DFT results

Within PBEsol on HSE06 geometries, a ruthenium-on-hafnium substitution (Ru_Hf) in monoclinic HfO₂ (charge +2, spin 1, about C1 symmetry, nucleus: O with 1 Ru at 2.11 Å, 3 Hf at 2.21 to 2.29 Å and 2 O at 2.38 to 2.39 Å, 2.11 Å from the atom with the most spin) is found to have an isotropic hyperfine interaction with the oxygen-17 nucleus of 0.44 MHz, an axial component of the ¹⁷O hyperfine tensor, (A∥ − A_iso)/2 of 2.59 MHz, a ¹⁷O CQ of -6.23 MHz and a site spin magnetisation (Voronoi-cell integration) of -0.004 electrons.
A nitrogen–germanium defect pair (N_O–Ge_Si) in alpha-quartz O₂Si (space group P3₂21) (charge 0, spin 1/2, about C1 symmetry, nucleus: O with 1 Si at 1.62 Å and 1 Ge at 1.73 Å, 2.85 Å from the atom with the most spin) was studied in r2SCAN on HSE06 geometries (remark: in a test radical the isotropic part was over 25% off the all-electron value), where its isotropic hyperfine interaction with the oxygen-17 nucleus equals -1.42 MHz and its axial component of the ¹⁷O hyperfine tensor, (A∥ − A_iso)/2 equals -2.88 MHz.
A hydrogen–chlorine defect pair (Hᵢ–Cl_O) in alpha-Al₂O₃ (charge +1, spin 1/2, about C1 symmetry, nucleus: O with 4 Al at 1.84 to 1.98 Å and 1 H at 2.01 Å, 2.01 Å from the atom with the most spin) was studied in r2SCAN on HSE06 geometries (remark: this charge is never the stable one; in a test radical the isotropic part was over 25% off the all-electron value), where its isotropic hyperfine interaction with the oxygen-17 nucleus equals -37.8 MHz and its axial component of the ¹⁷O hyperfine tensor, (A∥ − A_iso)/2 equals -9.47 MHz.
Within PBEsol on HSE06 geometries, a vacancy of O next to a vacancy of O in HfSiO4 (space group I41/amd) (charge -3, spin 1/2, about C1 symmetry, nucleus: O with 1 Si at 1.62 Å and 2 Hf at 2.17 to 2.36 Å, 3.7 Å from the atom with the most spin) is found to have an isotropic hyperfine interaction with the oxygen-17 nucleus of -12.0 MHz, an axial component of the ¹⁷O hyperfine tensor, (A∥ − A_iso)/2 of -1.57 MHz and a site spin magnetisation (Voronoi-cell integration) of 0.028 electrons.
Si on In's site next to interstitial O in bixbyite In2O3 (space group Ia-3) (charge 0, spin 1/2, on the In site with 6 O at a mean 2.19 Å, about C1 symmetry, nucleus: O with 4 In at 2.14 to 2.28 Å, 2.6 Å from the atom with the most spin) was studied in HSE (remark: this charge is never the stable one), where its isotropic hyperfine interaction with the oxygen-17 nucleus equals -8.52 MHz, its axial component of the ¹⁷O hyperfine tensor, (A∥ − A_iso)/2 equals -5.20 MHz, its ¹⁷O CQ equals 2.06 MHz, its asymmetry parameter η equals 0.40, its site spin magnetisation (Voronoi-cell integration) equals 0.027 electrons and its s-projected spin magnetization within the atom's PAW sphere equals 0.001 electrons.
A vacancy–oxygen defect pair (Vac_Si–O_C) in zinc-blende CSi (3C polytype, charge -1, spin 1/2, about Cs symmetry, nucleus: O with 3 Si at 1.83 Å, part of the defect, 3.5 Å from the atom with the most spin) was studied in DD-PBE0 on HSE06 geometries, where its isotropic hyperfine interaction with the oxygen-17 nucleus equals 2.82 MHz, its axial component of the ¹⁷O hyperfine tensor, (A∥ − A_iso)/2 equals -0.28 MHz, its ¹⁷O CQ equals 7.17 MHz and its site spin magnetisation (Voronoi-cell integration) equals 0.001 electrons.
Within HSE, a vacancy–vacancy defect pair (Vac_O–Vac_O) in MgO (charge +1, spin 1/2, about D2h symmetry, nucleus: O with 6 Mg at 2.05 to 2.12 Å, 2.09 Å from the atom with the most spin, mean of 4 alike) is found to have an isotropic hyperfine interaction with the oxygen-17 nucleus of -6.18 MHz, an axial component of the ¹⁷O hyperfine tensor, (A∥ − A_iso)/2 of -1.66 MHz, a ¹⁷O CQ of -0.38 MHz, an asymmetry parameter η of 0.43, a site spin magnetisation (Voronoi-cell integration) of 0.010 electrons and a s-projected spin magnetization within the atom's PAW sphere of 0.001 electrons.
Within DD-PBE0 on HSE06 geometries, a vacancy–fluorine defect pair (Vac_Si–F_O) in N₂OSi₂ (space group Cmc2₁) (charge -1, spin 1, about C1 symmetry, nucleus: O with 2 Si at 1.62 to 1.63 Å, 5.27 Å from the atom with the most spin) is found to have an isotropic hyperfine interaction with the oxygen-17 nucleus of -1.96 MHz, an axial component of the ¹⁷O hyperfine tensor, (A∥ − A_iso)/2 of -1.16 MHz, a ¹⁷O CQ of -5.36 MHz and a site spin magnetisation (Voronoi-cell integration) of 0.011 electrons.
Within HSE, interstitial carbon (Cᵢ) in m-O₂Zr (charge +3, spin 1/2, about C1 symmetry, nucleus: O with 1 C at 1.35 Å and 3 Zr at 2.25 to 2.43 Å, 1.35 Å from the atom with the most spin) (remark: this charge is never the stable one) is found to have an isotropic hyperfine interaction with the oxygen-17 nucleus of -26.3 MHz, an axial component of the ¹⁷O hyperfine tensor, (A∥ − A_iso)/2 of -17.0 MHz, a ¹⁷O CQ of -7.74 MHz, an asymmetry parameter η of 0.41, a site spin magnetisation (Voronoi-cell integration) of 0.094 electrons and a s-projected spin magnetization within the atom's PAW sphere of 0.003 electrons.
Within PBEsol on HSE06 geometries, Cu on Hf's site in HfZrO4 (space group Pc) (polar orthorhombic phase, Hf and Zr in alternate (001) planes, charge -2, spin 1/2, about C1 symmetry, nucleus: O with 2 Zr at 2.12 to 2.26 Å and 2 Hf at 2.13 to 2.25 Å, 4.45 Å from the atom with the most spin) is found to have an isotropic hyperfine interaction with the oxygen-17 nucleus of -2.10 MHz, an axial component of the ¹⁷O hyperfine tensor, (A∥ − A_iso)/2 of -1.38 MHz, a ¹⁷O CQ of -1.47 MHz and a site spin magnetisation (Voronoi-cell integration) of 0.008 electrons.
Within HSE, a fluorine–carbon defect pair (F_O–C_O) in beta-Ga₂O₃ (charge 0, spin 1/2, on the O site with 3 Ga at a mean 1.91 Å and the O site with 3 Ga at a mean 1.87 Å, about C1 symmetry, nucleus: O with 3 Ga at 1.87 to 1.93 Å, 3.04 Å from the atom with the most spin) (remark: this charge is never the stable one) is found to have an isotropic hyperfine interaction with the oxygen-17 nucleus of -6.05 MHz, an axial component of the ¹⁷O hyperfine tensor, (A∥ − A_iso)/2 of -2.25 MHz, a ¹⁷O CQ of 5.00 MHz, an asymmetry parameter η of 0.19, a site spin magnetisation (Voronoi-cell integration) of 0.012 electrons and a s-projected spin magnetization within the atom's PAW sphere of 0.001 electrons.
A zinc–zinc defect pair (Zn_Ga–Zn_Ga) in GaInO₄Zn (space group P2/m) (Ga and Zn ordered in rows, charge +1, spin 3/2, about Cs symmetry, nucleus: O with 1 Ga at 1.92 Å and 2 Zn at 2.04 to 2.07 Å, 3.48 Å from the atom with the most spin, mean of 2 alike) was studied in HSE, where its isotropic hyperfine interaction with the oxygen-17 nucleus equals -17.2 MHz, its axial component of the ¹⁷O hyperfine tensor, (A∥ − A_iso)/2 equals -38.1 MHz, its ¹⁷O CQ equals -11.4 MHz, its asymmetry parameter η equals 0.25, its site spin magnetisation (Voronoi-cell integration) equals 0.740 electrons and its s-projected spin magnetization within the atom's PAW sphere equals 0.012 electrons.
A copper-on-titanium substitution (Cu_Ti) in antiferrodistortive O₃SrTi (charge -1, spin 1, about C1 symmetry, nucleus: O with 2 Ti at 1.97 Å and 2 Sr at 2.67 to 2.73 Å, 5.84 Å from the atom with the most spin) was studied in HSE (remark: some of the distortion may be the host's own), where its isotropic hyperfine interaction with the oxygen-17 nucleus equals -2.14 MHz, its axial component of the ¹⁷O hyperfine tensor, (A∥ − A_iso)/2 equals -0.71 MHz, its ¹⁷O CQ equals -1.38 MHz, its asymmetry parameter η equals 0.07, its site spin magnetisation (Voronoi-cell integration) equals 0.008 electrons and its s-projected spin magnetization within the atom's PAW sphere equals 0.001 electrons.
Within PBEsol on HSE06 geometries, a vacancy–copper defect pair (Vac_Zn–Cu_Zn) in OZn (charge +1, spin 2, about C1 symmetry, nucleus: O with 1 Cu at 1.94 Å and 3 Zn at 1.94 to 2.01 Å, 1.94 Å from the atom with the most spin) (remark: the ground state is unsure; sensitive to the k-mesh) is found to have an isotropic hyperfine interaction with the oxygen-17 nucleus of -3.89 MHz, an axial component of the ¹⁷O hyperfine tensor, (A∥ − A_iso)/2 of 1.07 MHz, a ¹⁷O CQ of 0.52 MHz and a site spin magnetisation (Voronoi-cell integration) of 0.162 electrons.